Simulation summary

crystal & symmetry & system & functional & remark & substitution energy [eV] \\
\hline
monoclinic Cu$_2$CdGeS$_3$Se & Cm, No. 8 & Na$_\text{Cd}$, substituted fraction x = 1/4 & DFT-HSE06 & doubtful: it includes the strain energy of another functional's geometry & 0.20 \\
rhombohedral BaTiO3 & R3m & Mg substituting for Ba, 1 in 9 & DFT-PBEsol & - & 2.69 \\
SnS2 & I41/amd & Na substituting for Sn, 1 in 8 & LAK & doubtful: it includes the strain energy of another functional's geometry & 1.59 \\
hexagonal Mo$_2$Ga$_2$C & P6$_3$/mmc, No. 194 & Re$_\text{Mo}$, substituted fraction x = 1/16 & rMS-RPBEl & doubtful: it includes the strain energy of another functional's geometry & 0.74 \\
tetragonal MgZr$_{12}$Al$_3$ & P4/mmm, No. 123 & Ni$_\text{Al}$ (site 2 of 2), substituted fraction x = 1/6 & DFT-HSE06 & doubtful: it includes the strain energy of another functional's geometry & 1.79 \\
triclinic ordered ZrS$_{0.4}$Se$_{1.6}$ & P$\bar{1}$, No. 2 & Sb$_\text{S}$, substituted fraction x = 1/4 & r2SCAN+D3(BJ) & - & 3.18 \\
Heusler ScCu$_2$Ga & - & Lu$_\text{Sc}$, substituted fraction x = 1/8 & r2SCAN+D3(BJ) & - & 0.26 \\
orthorhombic Sr$_2$Zn$_4$AlSn$_3$ & C222, No. 21 & Ga$_\text{Zn}$ (site 2 of 3), substituted fraction x = 1/12 & r2SCAN+rVV10 & - & 0.17 \\